At the DFT (r2SCAN) level, a self-trapped hole (STH) in Li2CN2 in I4/mmm, tetragonal shows a polaron stabilization energy of 0.26 eV, a level energy relative to the VBM (E − E_VBM) of 1.13 eV, an energy cost of the lattice distortion of 0.87 eV and a migration barrier of 0.12 eV.

According to DFT (r2SCAN), a self-trapped hole (STH) in BaAu2O4 in I41/a, tetragonal (remark: no self-trapped carrier was found) has a polaron stabilization energy of 0.00 eV.